Simulation summary

Within r2SCAN+rVV10, the band of the antisymmetric deformation of CH3 bonded to C (mixed with the scissor of CH2 bonded to C and N; antisymmetric deformation of CH3 bonded to N; 7 modes per cell) at the reacting site before the step O-H* + O-Hf(NEtMe)3* → (O)2Hf(NEtMe)2* + HNEtMe (earlier: Hf(NEtMe)4 binds at O-H and loses NEtMe as HNEtMe) on amorphous SiO$_{2}$ surface model (OH coverage = 4.1 nm⁻²) (in-plane cell area of 1.5 nm²) (remark: such values missed their lab check in r2SCAN+rVV10; one small patch, and a learned potential made the glass) is found to have a harmonic wavenumber (intensity-weighted mean) of 1479 cm-1 and a harmonic wavenumber with D in place of H of 1064 cm-1.
The band of the umbrella of GeH3 bonded to Ge (one mode per cell) at the reacting site after the step GeH4(g) + Cl* → GeH3* + HCl(g) (at a surface Ge atom next to Si) on (2×1) phase of Cl-covered Si(001) (in-plane cell area of 2.4 nm²) was studied in rev-vdW-DF2 (remark: the product may have lower forms), where its harmonic wavenumber equals 717 cm-1.